Calculated properties

## La2Rh4GaAs3 (space group C222), Ni substituting for Rh (site 2 of 3), 1 in 12
DFT-r2SCAN results
density of states within about 0.4 eV of the Fermi level: 0.607 states/eV per atom

## YAgAl (space group P3m1, trigonal), Mg_Ag center, 1 out of 18
DFT-HSE06 results
density of states within about 0.4 eV of the Fermi level: 0.402 states/eV per atom

## MoSi2-type Cr₂Al
HSE03 results
remark: doubtful: the average over energy may be far from the value at the Fermi level itself, and can even change the other way
density of states within about 0.4 eV of the Fermi level: 0.519 states/eV per atom

## Sc₄BBr₃Cl₂ (space group P1̄, triclinic), I_Br center (site 1 of 2), 1 out of 9
DFT-HSE06 results
density of states within about 0.4 eV of the Fermi level: 0.300 states/eV per atom

## Ir₆Zn₅Ge (space group Cmmm, orthorhombic)
HSEsol results
density of states within about 0.4 eV of the Fermi level: 0.248 states/eV per atom

## Ti5Ni3 (space group Im-3m)
r²SCAN+rVV10 results
remark: doubtful: the average over energy may be far from the value at the Fermi level itself, and can even change the other way
density of states within about 0.4 eV of the Fermi level: 1.425 states/eV per atom

## Nb4AsP3 (space group Cm)
DFT-HSE06 results
density of states within about 0.4 eV of the Fermi level: 0.152 states/eV per atom

## Pd₆CuGa (space group P4/mmm, tetragonal), Cu_Pd[0] center (site 1 of 2), supercell size: 32 atoms
rev-vdW-DF2 results
density of states within about 0.4 eV of the Fermi level: 0.881 states/eV per atom

## Pt₂CuAl₃ (space group P4̄m2, tetragonal), Cd_Al center (next to 4 Pt), 1 out of 12
DFT-HSE06 results
density of states within about 0.4 eV of the Fermi level: 0.319 states/eV per atom

## SrHfZr₂N₄ (space group R3m, rhombohedral), Pb_Zr center (site 2 of 2), 1 out of 8
vdW-DF3-opt1 results
remark: doubtful
density of states within about 0.4 eV of the Fermi level: 0.244 states/eV per atom

## Pt₂Si (space group P6̄2m, hexagonal), Ni_Pt center (11-fold site), Ni doping level: 8.33%
DFT-r2SCAN results
density of states within about 0.4 eV of the Fermi level: 0.201 states/eV per atom

## HfTiNbN₃ (space group P3m1, trigonal), C_N center (next to 3 Hf and 3 Nb), 1 out of 27
DFT-PBEsol results
remark: doubtful: the result may have an error that comes from the set-up or the analysis
density of states within about 0.4 eV of the Fermi level: 0.392 states/eV per atom

## CrIr2Zn (space group P4/mmm), neutral Ir vacancy, 32-atom cell
HSE03 results
density of states within about 0.4 eV of the Fermi level: 0.535 states/eV per atom

## La2Au4CuGa3 (space group P-4m2), Pd substituting for Au (site 3 of 3), 12.5% Pd
HISS results
density of states within about 0.4 eV of the Fermi level: 0.452 states/eV per atom

## Ni₂AuInSb (space group P3m1, trigonal)
r²SCAN+SOC results
density of states within about 0.4 eV of the Fermi level: 0.420 states/eV per atom

## Y₆IrRhO₁₄ (space group C2, monoclinic)
mBEEF results
density of states within about 0.4 eV of the Fermi level: 0.566 states/eV per atom

## Hf₆IrSb₂ (space group P31m, trigonal), V_Hf[0] center (14-fold site), supercell size: 27 atoms
optB88-vdW results
density of states within about 0.4 eV of the Fermi level: 0.701 states/eV per atom

## Sc₅In₂Al (space group Fmmm, orthorhombic)
DFT-HSE06 results
density of states within about 0.4 eV of the Fermi level: 0.741 states/eV per atom

## Mo4BSi (space group P4/mcc)
optB88-vdW results
density of states within about 0.4 eV of the Fermi level: 0.713 states/eV per atom

## Zr₆Al₂P (space group P31m, trigonal), Zr_Al[0] center, supercell size: 54 atoms
DFT-r2SCAN results
density of states within about 0.4 eV of the Fermi level: 0.823 states/eV per atom

## Hf2Pd9Sn (space group P4/mmm)
DFT (LDA) results
density of states within about 0.4 eV of the Fermi level: 0.164 states/eV per atom

## La₆SnBi (space group P4/mmm, tetragonal)
HISS results
density of states within about 0.4 eV of the Fermi level: 1.019 states/eV per atom

## ScCo₂In (space group P4/mmm, tetragonal)
TASK results
density of states within about 0.4 eV of the Fermi level: 0.416 states/eV per atom

## ZrTi2N3 (space group I4/mmm)
vdW-DF2 results
density of states within about 0.4 eV of the Fermi level: 0.431 states/eV per atom